Calculated properties

α-Fe2O3 in R-3c, at 10 GPa | HLE17 (remark: doubtful: the result may owe much to the strain of another method's geometry) | net magnetization: 1.9 Bohr magnetons per atom; vs experiment: Fe2O3 (α (hematite), R-3c) at ambient pressure: saturation moment per atom 0.002 μB (in a saturating field, along perpendicular to [111], weak ferromagnetic moment of canted antiferromagnet)
Ti2Fe2Rh2ZnAl in #115 | DFT (r2SCAN) (remark: doubtful) | net magnetization: 0.1 Bohr magnetons per atom
RuFeP2 in #11, biaxially strained by -0.5% in the (001) plane | DFT (r2SCAN) | net magnetization: 0.1 Bohr magnetons per atom
Cs3MnCl5 in #140 | hybrid DFT (HSE06) | net magnetization: 0.6 Bohr magnetons per atom
V4O9 in #62 | HISS | net magnetization: 0.2 Bohr magnetons per atom
ZrNbMn2Ge2 in #99 | DFT (PBEsol) | net magnetization: 0.7 Bohr magnetons per atom
WMnAs in P4/nmm | DFT-LDA (remark: not the ground state) | net magnetization: 0.8 Bohr magnetons per atom
Mg2Co3Ga in #166 | optB88-vdW+SOC | net magnetization: 0.6 Bohr magnetons per atom
TiMoVO6 in #163, in the unit cell of TiMoTaO6 | DFT (r2SCAN) | net magnetization: 0.3 Bohr magnetons per atom
SrCu3O4 in #65 | hybrid DFT (HSE06) (remark: doubtful) | net magnetization: 0.1 Bohr magnetons per atom
CrVF6 in #148 | B3PW91 | net magnetization: 0.6 Bohr magnetons per atom
NbMn3Ga2C2 in #156, ferromagnetic order | SOGGA | net magnetization: 0.6 Bohr magnetons per atom